With hybrid DFT (HSE06), we obtain for Rb3SbF6 in R3 ((0001) plane strained biaxially by +2%) a calculated band gap of 5.78 eV. Calculations on Mn4Pd8MgZnBi2 in C2/m with HISS yield a net magnetization of 1.20 μ_B/atom. With hybrid DFT (HSE06), we obtain for BaIrO2 in Cmcm ((010) in-plane biaxial strain of +2%, no out-of-plane cell relaxation) a calculated band gap of 0.00 eV. With PET-OMat-S (machine-learned potential), we obtain for Fe5BPb2 in I4/mcm a softest optical mode frequency at q = 0 (negative if unstable) of -205.5 cm-1. With SevenNet-0 (machine-learned potential), we obtain for Yb3PbC in Pm-3m a cell volume per atom of 25.1 Å³/atom. With DFT (PBEsol), we obtain for KRbU2O6 in Fm-3m (uniaxial strain ∥ [111]: +1%) a largest on-site spin moment of 1.053 Bohr magnetons, a median optical transition energy of 6.450 eV, a total energy per atom referenced to zero strain of 0.620 meV/atom and an axial stress under uniaxial loading (tensile positive) of 1.353 GPa. Calculations on InGaB2N4 in P3m1 with DFT (r2SCAN) yield a cell volume per atom of 9.5 Å³/atom. Calculations on V5Se2 in I4/mmm with r2SCAN+SOC (remark: doubtful: it includes the strain energy of another functional's geometry) yield a formation energy from the elements of -0.43 eV per atom.